Formula & System & Method & Remark & Isotropic ¹¹⁵In HFCC [MHz] & Principal hyperfine parameter A$_{ii}$ of ¹¹⁵In (smallest in magnitude) [MHz] & ¹¹⁵In HFCC (intermediate-magnitude principal component) [MHz] & Largest-magnitude eigenvalue of the In-115 hyperfine matrix [MHz] \\
\hline
a-InGaZnO$_{4}$ (cooling rate 3 K/ps) & In atom (neighbours O at 2.04, 2.06, 2.13, 2.17 and 2.27 Å; nearest metal Zn at 3.05 Å; 3.22 Å from the defect) at an O vacancy (charge +1; the missing O was bonded to 1 In and 2 Ga; nearest metals Ga at 1.8 Å, Ga at 2.0 Å, In at 2.5 Å, In at 3.2 Å and Ga at 3.7 Å) & LAK on r2SCAN geometries & not checked against measurements; a learned potential made the glass; the isotropic part lacks core polarization; this form is never the stable one in HSE06 & -39.6 & -37.8 & -38.7 & -42.2 \\